First-principles data

At the rev-vdW-DF2 level, the reaction CHCCHCCCH* → CHCCCHCC* + H* on Ru(10-11) shows a stretched C-H bond length in the TS geometry (bond breaking) of 1.54 angstrom, a TS imaginary mode frequency with a frozen slab (absolute value) of 815 cm⁻¹, a net charge on the adsorbate at the saddle point (Bader partitioning) of -1.31 e and a zero-point energy correction to the forward activation energy of -0.14 eV.